First-principles data

amorphous SiO2 with 4.1 F per nm², etch step (*O)SiF3 + ClF3(g) → *OClF2 + SiF4(g) (ClF3 breaking the last Si-O back bond; once the site has reacted with 1 HF), at the Si that starts bonded to F at 1.56, F at 1.57, F at 1.57 and O at 1.61 Å, whose 1.61 Å bond breaks, 1.45 nm² cell by RPBE//r2SCAN+rVV10 (remark: not checked against measurements; one patch of a glass that a learned potential made; one site of one small amorphous model; other bonds change too; the surface is metastable, as it has a lower form) → reaction energy from separated reactants to separated products -0.11 eV, E(adsorbed products) − E(separated reactants) 0.11 eV